Simulation summary

Task: estimate the HSE06 result for Y_Al in wurtzite aluminum nitride (charge +1, spin 1/2, about Cs symmetry, nucleus: N with 4 Al at 1.85 to 1.91 Å, 2.78 Å from the atom with the most spin, mean of 2 alike).
Answer: ¹⁴N A-tensor eigenvalue of smallest magnitude -0.88 MHz, intermediate-magnitude principal value of the ¹⁴N hyperfine tensor -0.90 MHz, A(¹⁴N) principal value (largest in magnitude) 10.7 MHz and part of the ¹⁴N hyperfine constant a_iso due to core-electron spin polarization -3.74 MHz

Task: estimate the HSE06 result for the Li_Ga–N_O center in beta-gallium oxide (space group C2/m) (charge +2, spin 1/2, on the Ga site with 4 O at a mean 1.84 Å and the O site with 3 Ga at a mean 1.87 Å, about C1 symmetry, nucleus: N with 2 O at 1.33 to 1.34 Å, 1 Ga at 2.06 Å and 1 Li at 2.15 Å, part of the defect and with the most spin).
Answer: ¹⁴N A-tensor eigenvalue of smallest magnitude 9.50 MHz, intermediate-magnitude principal value of the ¹⁴N hyperfine tensor 9.79 MHz, A(¹⁴N) principal value (largest in magnitude) 114 MHz and part of the ¹⁴N hyperfine constant a_iso due to core-electron spin polarization -34.2 MHz

Q: What does HSE06 give for Mg on Ga's site next to Mn on Ga's site in wurtzite GaN (space group P63mc) (charge +1, spin 1, about Cs symmetry, nucleus: N with 1 Mn at 1.76 Å, 2 Ga at 2.02 Å and 1 Mg at 2.14 Å, 1.76 Å from the atom with the most spin)?
A: The ¹⁴N A-tensor eigenvalue of smallest magnitude is -0.46 MHz, the intermediate-magnitude principal value of the ¹⁴N hyperfine tensor is -0.85 MHz, the A(¹⁴N) principal value (largest in magnitude) is -8.26 MHz and the part of the ¹⁴N hyperfine constant a_iso due to core-electron spin polarization is 1.76 MHz.

Q: What does HSE06 give for the Mg_B–Mg_B center in cubic boron nitride (charge 0, spin 1, about C2v symmetry, nucleus: N with 4 B at 1.53 to 1.58 Å, 4.83 Å from the atom with the most spin, mean of 2 alike) (remark: probably depends on the cell's size)?
A: The ¹⁴N A-tensor eigenvalue of smallest magnitude is 0.14 MHz, the intermediate-magnitude principal value of the ¹⁴N hyperfine tensor is 0.23 MHz, the A(¹⁴N) principal value (largest in magnitude) is 5.93 MHz and the part of the ¹⁴N hyperfine constant a_iso due to core-electron spin polarization is -1.94 MHz.

Q: What does HSE06 give for the N_O–H_i center in o-hafnium oxide (space group Pca21) (charge -1, spin 1/2, on the O site with 3 Hf at a mean 2.10 Å, about C1 symmetry, nucleus: N with 1 H at 1.02 Å and 3 Hf at 2.09 to 2.24 Å, part of the defect, 3.46 Å from the atom with the most spin) (remark: this charge is never the stable one; the electron may be partly the host's own)?
A: The ¹⁴N A-tensor eigenvalue of smallest magnitude is 0.13 MHz, the intermediate-magnitude principal value of the ¹⁴N hyperfine tensor is -0.22 MHz, the A(¹⁴N) principal value (largest in magnitude) is -0.30 MHz and the part of the ¹⁴N hyperfine constant a_iso due to core-electron spin polarization is -0.03 MHz.